Computed values

Task: estimate the PBE result for HfZrO4 (space group P21/c).
Answer: min. NN distance for Zr 2.114 angstrom